| Crystal | Space group | System | Theory | Remark | Result |
|---|---|---|---|---|---|
| Nb4Mo3Cr | P4/mmm | - | HSE06 | - | density of states within about 0.2 eV of the Fermi level 0.572 states/eV per atom |
| La2Rh2Pd | Immm | (100)-oriented surface, 6.9 Å thin film | PBEsol | - | density of states within about 0.2 eV of the Fermi level 0.824 states/eV per atom |
| Sc2SnN | R-3m | (11-20)-oriented surface, 4.9 Å thin film | r2SCAN+D3(BJ) | - | density of states within about 0.2 eV of the Fermi level 0.935 states/eV per atom |
| MgPd2Ga | Fm-3m | - | PBEsol | - | density of states within about 0.2 eV of the Fermi level 0.394 states/eV per atom; mean Fermi velocity 8.652 10⁵ m/s |
| Y3CoAl3Sn2 | P-62m | (10-10) surface, 6.2 Å film | LDA | doubtful | density of states within about 0.2 eV of the Fermi level 0.785 states/eV per atom |
| MnFe4Ni | Amm2 | (010) surface, 7.1 Å film | HSE06 | - | density of states within about 0.2 eV of the Fermi level 0.212 states/eV per atom; spin polarisation near the Fermi level 5.49 %; largest spin moment on one atom 4.186 μB |
| MoRu3Si2 | P4/mmm | (110)-oriented surface, 8.1 Å thin film | r2SCAN | - | density of states within about 0.2 eV of the Fermi level 0.497 states/eV per atom |
| Ta3Pd | Cmmm | (100) surface, 5.2 Å film | HSE06 | - | density of states within about 0.2 eV of the Fermi level 0.743 states/eV per atom |
| Zr3ZnN | Cmcm | (110)-oriented surface, 12.7 Å thin film | r2SCAN | - | density of states within about 0.2 eV of the Fermi level 0.846 states/eV per atom |
| LiMoOsAl | F-43m | (110)-oriented surface, 10.6 Å thin film | HSE06 | - | density of states within about 0.2 eV of the Fermi level 0.420 states/eV per atom |
| Ta5Ru | P4/mmm | (110)-oriented surface, 9.1 Å thin film | r2SCAN+SOC | - | density of states within about 0.2 eV of the Fermi level 1.032 states/eV per atom |
| Sr2Ca6Ir | Fm-3m | (111) surface, 6.5 Å film | PBEsol | doubtful | density of states within about 0.2 eV of the Fermi level 0.808 states/eV per atom |
| AgCuIn2Bi2 | F222 | (110) surface, 4.8 Å film | LDA | - | density of states within about 0.2 eV of the Fermi level 0.257 states/eV per atom |
| ScFe6Ge4 | R-3m | (0001)-oriented surface, 19.6 Å thin film | r2SCAN+rVV10 | not the ground state | density of states within about 0.2 eV of the Fermi level 0.483 states/eV per atom; spin polarisation near the Fermi level -6.66 %; largest spin moment on one atom 2.905 μB |
| ZrPd7As2 | I4/mmm | - | PBEsol | - | density of states within about 0.2 eV of the Fermi level 0.439 states/eV per atom; shear modulus (Hill average) 45.78 GPa; Young's modulus (Hill average) 126.1 GPa; elastic constant C11 223.4 GPa; elastic constant C12 134.1 GPa; elastic constant C13 156.0 GPa |
| TaAu5 | - | (10-10) film, about 13 Å thick ({11-20} on the underlying hexagonal axes) | r2SCAN | - | density of states within about 0.2 eV of the Fermi level 0.547 states/eV per atom |
| Ni5SiSe2 | I4/mmm | nanosheet, layer count 1 | rVV10 | - | density of states within about 0.2 eV of the Fermi level 0.622 states/eV per atom |
| CaPd2In7 | I4/mmm | (100)-oriented surface, 6.9 Å thin film | HSE12 | - | density of states within about 0.2 eV of the Fermi level 0.464 states/eV per atom |
| Ti4AuZn | P4/mmm | (110)-oriented surface, 8.5 Å thin film | PBEsol | - | density of states within about 0.2 eV of the Fermi level 1.571 states/eV per atom |
| HfZrTaSe6 | R3 | nanosheet, 2 monolayers | BEEF-vdW | - | density of states within about 0.2 eV of the Fermi level 0.427 states/eV per atom |
| Zr5VRu4 | P4/mmm | - | PBEsol | not the ground state; doubtful | density of states within about 0.2 eV of the Fermi level 0.679 states/eV per atom |
| CoPt3Cu2 | Pmm2 | (110)-oriented surface, 8.7 Å thin film | HSE06 | - | density of states within about 0.2 eV of the Fermi level 0.328 states/eV per atom; spin polarisation near the Fermi level -21.72 %; largest spin moment on one atom 2.501 μB |
| Ni3Cu | P4/mmm | (110)-oriented surface, 7.0 Å thin film | r2SCAN | - | density of states within about 0.2 eV of the Fermi level 1.163 states/eV per atom; spin polarisation near the Fermi level -74.75 %; largest spin moment on one atom 0.865 μB |
| CrRh | P4/mmm | - | r2SCAN+SOC | - | density of states within about 0.2 eV of the Fermi level 0.791 states/eV per atom |